First-principles data

HISS predicts that a near-interface Si DB (three Si back bonds) with extra Cl in HfO2/Si(001) (d = 0.6 Å into Si, interface 1: upper Si(001)/HfO2) (remark: one site in one model; the site was built around H, so may be tight; a lower structure may be missing; not checked against measurements) has a passivation reaction energy (negative if exothermic) exchanging atoms with Cl2 molecules (Fermi level at mid-gap of Si) of -1.87 eV and a passivation reaction energy (negative if exothermic) from HCl, releasing 1/2 H2 (Fermi level at mid-gap of Si) of -0.85 eV.